crystal  system  theory  remark  initial-state C 1s binding-energy shift from the perfect crystal (one atom 2.0 Å from the defect's centre) [eV]  initial-state C 1s binding-energy shift from the perfect crystal (one atom 2.6 Å from the defect's centre, the lower in value of 2 sorts there) [eV]  initial-state C 1s binding-energy shift from the perfect crystal (one atom 2.6 Å from the defect's centre, the higher in value of 2 sorts there) [eV]  initial-state C 1s binding-energy shift from the perfect crystal (one atom 2.9 Å from the defect's centre) [eV]  initial-state C 1s binding-energy shift from the perfect crystal (one atom 3.1 Å from the defect's centre) [eV]  initial-state C 1s binding-energy shift from the perfect crystal (one atom 3.3 Å from the defect's centre) [eV]
4H-SiC  pair made of sulfur replacing carbon and a nitrogen interstitial (S_C–N_i), 4H structure, charge state +1, at the carbon site coordinated by 4 silicon atoms at 1.88 to 1.90 Å  DFT (r2SCAN)  such values missed their lab check  0.68  -0.34  0.19  0.68  0.69  0.39